Computed values

When Ruddlesden–Popper Cs2SnI2Cl2 in I4/mmm is calculated with r2SCAN+rVV10, the principal component of the electric field gradient at the cesium site is 0.57 ×10²¹ V/m², the asymmetry parameter of the electric field gradient at Cs is 0.00, the abs(C<sub>Q</sub>) for Cs is 0.047 MHz, the highest nuclear quadrupole resonance frequency of cesium is 0.010 MHz, the principal component of the electric field gradient at the tin site is -5.96 ×10²¹ V/m² and the asymmetry parameter of the electric field gradient at Sn is 0.00.
We ran r2SCAN+U on Ra<sub>2</sub>Cu<sub>3</sub>O<sub>4</sub>Br<sub>2</sub> in I4/mmm, tetragonal and found that its local magnetic moment on O is 0.08 μB.
We ran r²SCAN on tetragonal PdO and found that its principal component of the electric field gradient at the oxygen site is 2.02 ×10²¹ V/m², its asymmetry parameter of the electric field gradient at O is 0.00, its abs(C<sub>Q</sub>) for O is 1.25 MHz and its highest nuclear quadrupole resonance frequency of oxygen is 0.376 MHz.
When Y<sub>10</sub>SiSb<sub>5</sub> in Pmc2<sub>1</sub>, orthorhombic is calculated with r2SCAN+rVV10, the E<sub>form</sub> is -1.1 eV per atom.
We ran r2SCAN+rVV10 on KZnCrTe<sub>3</sub> in P2<sub>1</sub>/m, monoclinic and found that its absolute difference between majority- and minority-spin VBM energies is 0.14 eV and its energy separation between the spin-up and spin-down conduction band minima is 1.05 eV.
When Na<sub>3</sub>TlF<sub>6</sub> in R-3, rhombohedral is calculated with HSE06, the calculated direct band gap is 5.64 eV, the calculated SOC-corrected band gap is 5.57 eV and the calculated direct band gap with SOC is 5.61 eV.
We ran HSE06 on GeVTe3 in P-1 and found that its calculated E<sub>gap</sub> is 0.9 eV.
We ran r2SCAN+rVV10 on Pb<sub>2</sub>MgSnS<sub>5</sub> in Cmc2<sub>1</sub>, orthorhombic and found that its number of electrons in occupied 3p states per S atom is 4.8 and its occupied S 3p band center relative to the valence band maximum is -2.54 eV.